First-principles data

At the HSE06 on r2SCAN geometries level, AlSb (space group F-43m) doped with Ge to 1.1×10²¹ cm⁻³ (6.25% substitution of Al) (non-SOC calculation, ordered array of charge-neutral dopants, undoped r2SCAN+rVV10 cell parameters) (remark: not checked against measurements; unreliable, as the coarse k-mesh may polarize the carriers falsely; its carriers are neither clearly free nor bound) shows a net magnetic moment per dopant of 0.52 Bohr magnetons, a local magnetic moment of Ge of 0.06 Bohr magnetons and a magnetic moment on the atoms neighboring Ge of 0.17 Bohr magnetons.

According to LAK on r2SCAN geometries, hexagonal ZnO (P63mc) with Re substituting for 2.78% of the Zn atoms (1.2×10²¹ cm⁻³) (periodic neutral doping, host r2SCAN lattice, site symmetry 1, without spin-orbit coupling) (remark: not checked against measurements; another form is close in energy, and other methods may prefer it) has a net magnetic moment per dopant of 3 Bohr magnetons, a local magnetic moment of Re of 2.41 Bohr magnetons and a magnetic moment on the atoms neighboring Re of 0.30 Bohr magnetons.

At the LAK on r2SCAN geometries level, α-phase Ga$_{2}$O$_{3}$ (R-3c) where W occupies 1.56% of the Ga sites, dopant density 6.5 × 10²⁰ cm⁻³ (periodic dopants in the neutral charge state, lattice vectors of the r2SCAN-relaxed undoped host, spin-orbit effects omitted) (remark: not checked against measurements) shows a net magnetic moment per dopant of 3 Bohr magnetons, a local magnetic moment of W of 2.30 Bohr magnetons and a magnetic moment on the atoms neighboring W of 0.14 Bohr magnetons.

At the DFT (r2SCAN) level, ZnO (P63mc) with Nb on 1.39% of the Zn sites (5.9×10²⁰ cm⁻³) (periodic array of neutral dopants, at the undoped r2SCAN lattice, site symmetry m, no spin-orbit coupling) (remark: not checked against measurements; another form is close in energy, and other methods may prefer it) shows a net magnetic moment per dopant of 1.02 Bohr magnetons, a local magnetic moment of Nb of 0.76 Bohr magnetons and a magnetic moment on the atoms neighboring Nb of 0.04 Bohr magnetons.

According to LAK on r2SCAN geometries, InAlP$_{2}$ in the P-4m2 structure with 12.5% C occupancy of the In sublattice (1.4×10²¹ cm⁻³) (ordered alloy host, neutral dopants in a periodic supercell, lattice fixed at undoped r2SCAN values, C$_{s}$ site, without spin-orbit coupling) (remark: not checked against measurements; another form is close in energy, and other methods may prefer it) has a net magnetic moment per dopant of 1 Bohr magnetons, a local magnetic moment of C of 0.37 Bohr magnetons and a magnetic moment on the atoms neighboring C of 0.04 Bohr magnetons.

At the DFT (r2SCAN) level, GaAs (space group F-43m) doped with Hf to 1.4×10²¹ cm⁻³ (6.25% substitution of Ga) (periodic dopants in the neutral charge state, lattice vectors of the r2SCAN-relaxed undoped host, spin-orbit effects omitted) (remark: not checked against measurements) shows a net magnetic moment per dopant of 0.98 Bohr magnetons, a local magnetic moment of Hf of 0.42 Bohr magnetons and a magnetic moment on the atoms neighboring Hf of -0.03 Bohr magnetons.

According to DFT (r2SCAN), heavily doped InGaZnO$_{4}$ (R3m) in which 1.4×10²¹ vanadium atoms per cm³ replace 11.1% of the indium atoms (Ga and Zn ordered into separate layers, periodic C$_{1h}$ impurity centers in the neutral charge state, lattice vectors from r2SCAN before doping, SOC off) (remark: not checked against measurements; another form is close in energy, and other methods may prefer it; the relaxation didn't fully converge) has a net magnetic moment per dopant of 2 Bohr magnetons, a local magnetic moment of V of 1.87 Bohr magnetons and a magnetic moment on the atoms neighboring V of -0.06 Bohr magnetons.

At the DFT (r2SCAN) level, bulk SiGe (F-43m) in which 3.12% of the germanium sites are occupied by manganese (impurity density 7.3×10²⁰ cm⁻³) (non-SOC calculation, ordered alloy host at its undoped r2SCAN lattice constants, periodic neutral impurity array) (remark: not checked against measurements; its carriers are neither clearly free nor bound) shows a net magnetic moment per dopant of 3 Bohr magnetons, a local magnetic moment of Mn of 3.51 Bohr magnetons and a magnetic moment on the atoms neighboring Mn of -0.30 Bohr magnetons.

At the HSE06 on r2SCAN geometries level, heavily doped InGaZnO$_{4}$ (R3m) in which 1.4×10²¹ manganese atoms per cm³ replace 11.1% of the gallium atoms (crystal with separate Ga and Zn layers, neutral dopants in a periodic supercell, undoped r2SCAN lattice parameters, without SOC) (remark: not checked against measurements) shows a net magnetic moment per dopant of 4 Bohr magnetons, a local magnetic moment of Mn of 3.74 Bohr magnetons and a magnetic moment on the atoms neighboring Mn of 0.05 Bohr magnetons.